non-crystalline In–Ga–Zn oxide with [In]:[Ga]:[Zn] = 5:1:6, O atom (bonded to 1 In, 1 Ga and 2 Zn; 3.29 Å from the defect) at an O vacancy holding one H (charge -1; as H on metal; the missing O was bonded to 1 In, 1 Ga and 2 Zn; nearest metals Zn at 1.9 Å, Ga at 1.9 Å, In at 2.2 Å, Zn at 2.3 Å and Zn at 3.4 Å) by r2SCAN (remark: such values missed their lab check; a learned potential made the glass; it may ionize in a larger cell; metals trap two of the electrons, and in HSE06 such forms are almost never as stable as charge +1; the sign means little, as η is near 1) → ¹⁷O quadrupolar coupling constant C_Q -3.04 MHz, EFG asymmetry parameter η 0.99
non-crystalline In–Ga–Zn oxide with [In]:[Ga]:[Zn] = 3:1:2, O atom (bonded to 4 In; 3.84 Å from the defect) at interstitial H (charge -1; as H on metal; nearest metals Zn at 1.6 Å, Zn at 1.7 Å, Ga at 3.1 Å, In at 3.3 Å and In at 3.3 Å) by HSE06 on r²SCAN geometries (remark: such values missed their lab check; a learned potential made the glass; usually not the lowest form at this charge; the sign means little, as η is near 1) → ¹⁷O quadrupolar coupling constant C_Q 2.17 MHz